Calculated properties

formula & symmetry & theory & result \\
\hline
Na₃Tl₄Pb & No. 122 & r²SCAN & formation energy -0.12 eV per atom \\
MnVAsO₆ & No. 149 & r2SCAN+U & net magnetic moment 0.56 μB per atom \\